According to PBE+D3(BJ), a carbon atom occupying a nitrogen lattice site (CN) (site 2 of 2) in beta-N4Si3 (6.25% C substitution) has a total spin moment ms of the cell of 1 μB and a largest on-site spin moment of 0.760 μB.
According to GGA-PBEsol, an iron atom occupying a titanium lattice site (FeTi) in rhombohedral BaO3Ti (1 of 7 replaced) (remark: doubtful) has a total spin moment ms of the cell of 2 μB.